Task: estimate the HSEsol result for LiFeC2O6 (R-3, No. 148) (remark: not the ground state).
Answer: largest on-site spin moment 4.221 Bohr magnetons